Simulation summary

| Compound | Case | Method | Remark | Core-level C 1s binding energy (from the vacuum level of the adsorbate-free surface, calibrated to one measured line) [eV] |
|---|---|---|---|---|
| α-cristobalite SiO$_2$(101) with 4.9 Q³ silanols/nm² | C atom (in C9H21HfO3; bonded to 3 H and C; one of 6 alike) of the adsorbed product of the step O-H* + Hf(OiPr)4 → O-Hf(OiPr)3* + iPrOH, areal coverage of 0.61 per square nanometer | HSE06 ΔSCF on r²SCAN+rVV10 geometries | its lab check passed, but had no case like this; the product may have lower forms | 290.25 |